Simulation summary

## bixbyite-type nickel(III) oxide
r²SCAN results
cell volume per atom: 9.2 Å³ per atom